Computed values

compound  case  theory  remark  Bader charge on the reacting W atom in the transition state [e]  Bader charge on the reacting C atom in the transition state [e]  Bader charge on the reacting H atom in the transition state [e]
bare W(110) surface  reaction AlMe3 → C3H8Al* + H* (by C-H scission; AlMe3 = trimethylaluminium) at a full inhibitor layer of (dimethylamino)trimethylsilane (bound by SiMe3(NMe2) → SiC5H14N* + ½ H2; 2.0 per nm²), in-plane cell area 1.48 nm²  r²SCAN+rVV10  other bonds change too  -0.01  -0.99  -0.10